Calculated properties

Within r2SCAN-D4//ωB97X-D3(BJ), gaseous Nb(SH)3 (name: tris(sulfanyl)niobium) (remark: not checked against measurements; the neutral has a lower form; this method's vertical and adiabatic electronic energies are in an impossible order, so at least one is poor) is found to have an EA (adiabatic, to the rearranged anion) of 3.10 eV. Within DFT-r2SCAN, an O atom (bonded to 2 In and 2 Zn; 2.90 Å from the defect) at interstitial H (charge +1; as a hydroxyl; nearest metals Zn at 2.4 Å, Zn at 2.4 Å, Zn at 2.5 Å, Zn at 2.6 Å and In at 2.6 Å) in a-InZnO (In:Zn = 1:2) (remark: such values missed their lab check; a learned potential made the glass) is found to have a ¹⁷O quadrupolar coupling constant C_Q of -2.36 MHz and a quadrupolar asymmetry parameter ηQ of 0.55.